Relaxed structures from a DFT study of gaseous Mg(EtCp)(NH2); name: amido(ethylcyclopentadienyl)magnesium

They can include metastable forms and fragments. An ion may have rearranged or come apart. Learned potentials proposed many of the starting structures.

The neutral form of Mg(EtCp)(NH2) (7 C, 11 H, 1 Mg and 1 N atoms, singlet), relaxed in ωB97X-D3(BJ):
20
pbc="F F F"
Mg 0.718 1.172 -0.434
C -0.115 0.595 1.635
C -0.176 -0.561 0.809
C -1.427 -1.288 0.377
C -1.595 -1.366 -1.144
C 1.164 -0.9 0.457
C 2.043 0.036 1.075
C 1.253 0.965 1.801
H -0.976 1.095 2.084
H -2.299 -0.781 0.82
H -1.418 -2.308 0.798
H -2.517 -1.899 -1.422
H -1.643 -0.357 -1.59
H -0.75 -1.898 -1.611
H 1.467 -1.755 -0.15
H 3.132 0.029 1.014
H 1.626 1.795 2.403
N 0.525 2.246 -1.979
H 0.394 3.247 -2.005
H 0.594 1.931 -2.937

The cation of Mg(EtCp)(NH2) (7 C, 11 H, 1 Mg and 1 N atoms, charge +1, doublet), relaxed in ωB97X-D3(BJ):
20
pbc="F F F"
Mg 0.721 0.989 -0.409
C -0.162 0.569 1.596
C -0.137 -0.653 0.855
C -1.336 -1.429 0.371
C -1.703 -1.077 -1.077
C 1.231 -0.949 0.569
C 2.047 0.075 1.149
C 1.184 1.015 1.783
H -1.056 1.042 2.008
H -2.192 -1.225 1.031
H -1.129 -2.508 0.447
H -2.583 -1.634 -1.433
H -1.952 -0.001 -1.168
H -0.872 -1.315 -1.766
H 1.595 -1.841 0.057
H 3.138 0.095 1.161
H 1.499 1.882 2.367
N 0.596 2.106 -2.171
H 0.476 3.122 -2.241
H 0.636 1.737 -3.127

The anion of Mg(EtCp)(NH2) (7 C, 11 H, 1 Mg and 1 N atoms, charge -1, doublet), relaxed in ωB97X-D3(BJ):
20
pbc="F F F"
Mg 1.321 1.197 -0.524
C 0.062 0.753 1.536
C -0.131 -0.371 0.694
C -1.45 -0.808 0.101
C -1.338 -1.416 -1.299
C 1.134 -0.997 0.526
C 2.098 -0.269 1.278
C 1.436 0.818 1.898
H -0.715 1.463 1.828
H -2.122 0.066 0.064
H -1.936 -1.536 0.78
H -2.329 -1.708 -1.686
H -0.89 -0.685 -1.991
H -0.705 -2.319 -1.292
H 1.336 -1.888 -0.072
H 3.165 -0.487 1.331
H 1.902 1.58 2.526
N -0.031 1.939 -1.729
H -1.006 2.086 -1.492
H 0.197 2.582 -2.479
